Calculated properties

[RPBE] HfSi in Pnma, Si_Hf-V_Hf pair (remark: the same calculation in r2SCAN missed its lab check on diffusion in compounds; a lower path may exist): defect formation energy plus migration barrier along the c axis, stoichiometric crystal at 300 °C = 7.64 eV
[r²SCAN] the Si vacancy on Ni/Si-terminated fluorite NiSi2(110), ideal cut (remark: this method missed its lab check on pure metals' adatoms; which defect holds an off-stoichiometry is unsure; this ideal face wouldn't be stable in equilibrium): effective diffusion barrier along [-110], formation energy plus migration barrier, stoichiometric crystal at 300 °C = 2.43 eV, activation energy for diffusion perpendicular to [-110] (formation + migration), stoichiometric crystal at 300 °C = 2.59 eV
[r²SCAN] Si2Ti in Cmcm, missing silicon atom (remark: this method missed its lab check on diffusion in compounds): defect formation energy plus migration barrier along the c axis, stoichiometric crystal at 300 °C = 1.18 eV
[PBEsol] Rh2Si in Pnma, interstitial silicon (remark: the same calculation in r2SCAN missed its lab check on diffusion in compounds): defect formation energy plus migration barrier along the c axis, stoichiometric crystal at 300 °C = 5.02 eV
[r²SCAN] iridium adatom on the Si termination of MnP-type IrSi(011), lowest-energy termination, no surface reconstruction (remark: this method missed its lab check on pure metals' adatoms; the perfect crystal would probably distort at 0 K; a lower path may exist; uses lower magnetic states in which it wasn't relaxed; the crystal distorts easily, so it may depend on the cell; may not be converged with the cell's size): effective diffusion barrier along [100], formation energy plus migration barrier, stoichiometric crystal at 300 °C = 2.90 eV